Calculations on Ca3CoO (space group Pm-3m) with DFT-r2SCAN (remark: doubtful) yield a Debye characteristic temperature from elastic data of 386.1 K.

Calculations on the Ti-Ir compound Ti5Ir (space group #12) with DFT-PBEsol yield a Debye characteristic temperature from elastic data of 387.4 K.

With r2SCAN+D3(BJ), we obtain for PdSe2 (space group C2/c) a Debye characteristic temperature from elastic data of 260.3 K.

With DFT-PBEsol, we obtain for the yttrium indium iridium oxide YInIr2O7 (space group #74) a Debye characteristic temperature from elastic data of 473.5 K.